DFT results

* gas-phase reaction GeMe3(hfac) → GeMe3 + hfac, hfac: hexafluoroacetylacetonato: PBE0-D3(BJ) shortest Ge-O bond length to the leaving ligand in the reactant 1.869 Å, upper end of the range of Ge–O distances to the leaving ligand in the optimized reactant structure 3.015 Å, total bond order to the leaving ligand (Wiberg-Mayer analysis) 0.61, relaxed force constant of the breaking bond 214 N/m, total Bader charge of the departing ligand in the reactant complex -0.78 e, De (frozen fragment geometries) 416 kJ mol⁻¹
* reaction WO2Cl2* + SiCl3* → WO2Cl* + SiCl4* on the Si-terminated tetragonal WSi2(112) surface: harmonic transition-state theory on r²SCAN+rVV10//rev-vdW-DF2 (remark: the same calculation in rev-vdW-DF2 missed its lab check on barriers; a lower path, on which other bonds change too, may exist; a much lower path may exist; further bonds break past the saddle) 200 °C forward rate constant per site at unit coverages, log10(k/s⁻¹) -4.8, 300 °C forward rate constant per site at unit coverages, log10(k/s⁻¹) -1.6, 400 °C forward rate constant per site at unit coverages, log10(k/s⁻¹) 0.7, log10 of the reverse rate constant in s⁻¹ at 300 °C, per site at unit coverages 3.4
* chlorine-terminated Si(001)-2×1 surface with SB steps in the rebonded configuration, reaction Si2H6(g) + Cl* → SiH3* + SiH3Cl(g) (exchange with a surface group; the two bonds swap partners) at a surface Si atom that is rebonded to a step, 4.73 nm² surface cell: HSE06-D3(BJ)//r²SCAN+rVV10 (remark: not checked against measurements; includes a rearrangement after desorption) overall energy barrier including desorption (largest rise from any state to a later one) 2.25 eV
* gaseous ScCl2(OEt), name: dichloro(ethoxo)scandium: binary-encounter-Bethe (BEB) theory on Hartree-Fock orbitals with an ωB97M-V threshold (remark: not checked against measurements; Hartree-Fock's electronic state may differ from DFT's) maximum total electron ionization cross section σ_max 15.9 Å², electron kinetic energy at the ionisation cross-section peak (E_peak) 76 eV
* monoclinic hafnium oxide (No. 14), C at the O position (C_O), 3-coordinate O site, mean O–Hf bond length 2.08 Å, spin-only moments 0 μB (charge +4) and 1 μB (charge +3), charge +3 in a higher-lying local minimum: DFT-r2SCAN (remark: it has rearranged away from the named sites; the host also self-traps holes; such barriers missed their lab check, and real ones can be far lower) classical barrier for hole capture at charge state +3 (configuration-coordinate diagram) 0.09 eV, Marcus hole-capture barrier, q = +3 0.14 eV
* gas-phase reaction Ta(OEt)5 + H2 → TaH(OEt)4 + EtOH: ωB97M(2)//PBE0-D3(BJ) (remark: not checked against measurements; the saddle lies below the separated products) one-step barrier height in enthalpy at 298 K with respect to the free reactants 113.9 kJ mol⁻¹
* the gas-phase reaction NbCl5 + H2 → NbHCl4 + HCl: transition-state theory on PBE0-D3(BJ) (remark: not checked against measurements) log10 k_eff (s⁻¹) per molecule at 100 Pa co-reactant pressure and 200 °C -6.6, log10 k_eff (s⁻¹) per molecule at 100 Pa co-reactant pressure and 300 °C -4.7, log10 k_eff (s⁻¹) per molecule at 100 Pa co-reactant pressure and 400 °C -3.4
* LaNi2Al3 (No. 63), DFT structure at the r2SCAN level, a axis longest and c shortest: DFT-PBEsol ρ₀λ product along a (constant mean free path approximation) 14.8 ×10⁻¹⁶ Ω m², (ρ₀λ)_b, constant mean free path 20.6 ×10⁻¹⁶ Ω m², c-axis ρ₀λ figure of merit in the constant-mean-free-path approximation 21.7 ×10⁻¹⁶ Ω m², ratio λ/⟨σ⟩ of mean free path to direction-averaged conductivity (constant λ) 18.5 ×10⁻¹⁶ Ω m²
* the gas-phase dissociative electron attachment e⁻ + MgCl(OiPr) → Mg(OiPr) + Cl⁻: ωB97M-V//ωB97X-D3(BJ) (remark: not checked against measurements) thermodynamic energy threshold E_thr at 0 K 1.28 eV
* the aqueous cleavage of the Si-Si bond of SiH2(OH)-SiH2CH3 (a cluster model of carbon-doped silicon) by HF2⁻, 3 further explicit waters, etchant at 1 mol/L, associative path: LC-ωPBE-D3(BJ)/SMD//B3LYP-D4 (remark: this method missed its lab check) Gibbs free energy of the reactant complex relative to the separated reactants at 25 °C 22.9 kJ mol⁻¹, ΔG of TS1 for Si-F bond formation at 25 °C with respect to the separate reactants 66.2 kJ mol⁻¹, Gibbs energy of the addition intermediate at 25 °C measured from the isolated reactants 38.3 kJ mol⁻¹, Gibbs free energy change from the separate reactants to transition state 2 (Si–Si bond rupture with 2 H transfers) at 25 °C 110.4 kJ mol⁻¹, relative free energy of the product complex (PC) at 25 °C, with the sum of the isolated reactants set to zero -95.2 kJ mol⁻¹
* clean (111) surface of platinum, one impact of a neutral 4 eV Xe atom, 45° off-normal incidence, aimed along a line 1.59 Å from one top-layer Pt atom and 1.69 Å from another, substrate temperature 0 K, depths relative to the highest substrate atom, negative above it: r²SCAN molecular dynamics (remark: one trajectory, not a mean) E_kin of the projectile at 143.3 fs 2.13 eV, E_kin of the projectile at 173.3 fs 1.98 eV, E_kin of the projectile at 245.3 fs 2.39 eV, E_kin of the projectile at 281.3 fs 2.46 eV, E_kin of the projectile at 317.3 fs 2.46 eV, E_kin of the projectile at 389.3 fs 2.40 eV
* lone Cd atom on free-standing defective graphene with a two-atom vacancy, at the minimum-energy position: r²SCAN+rVV10 distance from the sheet's mid-plane 0.34 Å, QTAIM charge of Cd 0.94 e, local magnetic moment on the Cd atom from Hirshfeld partitioning 0.00 μB, total spin magnetic moment 0 μB, shortest Cd–C interatomic distance 2.02 Å
* non-crystalline Ga-Zn oxide of metal composition Ga:Zn = 2:1, Ga atom (bonded to 4 O; 3.78 Å from the defect) at an O vacancy holding two H (charge 0; as two H on metals; the missing O was bonded to 3 Ga; nearest metals Ga at 1.9 Å, Ga at 2.0 Å, Ga at 2.4 Å, Ga at 3.3 Å and Ga at 3.4 Å): HSE06 on r²SCAN geometries (remark: such values missed their lab check; a learned potential made the glass) NQCC C_Q for Ga-71 29.3 MHz
* formation of Si(NH2)4 and Si(OH)(NH2)3 from Si(NH2)3(NHSi(NH2)3) and H2O in aqueous solution, undissociated species, c = 1 mol/L, pure H2O as implicit solvent only: LC-ωPBE-D3(BJ)/SMD//B3LYP-D4 (remark: checked against only a few measurements) ΔG_rxn at 25 °C -39.2 kJ mol⁻¹
* titanium trialuminide (Al3Ti) (No. 139), Cl interstitial defect (Cl_i), D0_22 structure: DFT-PBEsol (remark: not checked against measurements; a host atom left its site as it relaxed) formation energy relative to the most stable Cl site in the extreme Al-rich limit, where a native defect has zero formation energy 2.49 eV, formation energy relative to the most stable Cl site in the extreme Ti-rich limit, where a native defect has zero formation energy 2.70 eV, formation energy relative to the most stable Cl site, at the midpoint of the chemical potential range 2.38 eV
* vacant O site near the boundary between non-crystalline SiO2 and non-crystalline InGaZnO4 (model 2), a-InGaZnO4 side of interface 2, d = 2.1 Å: HISS (remark: one site in one model; shallow levels aren't counted; a lower structure may be missing) stable charge state q for any EF in the a-InGaZnO4 gap 2 e